Computed values

- RbPd2F5 (Imma): r2SCAN energy to give off F2 4.23 eV per molecule, mass that the first step gives off as F2 9.7 %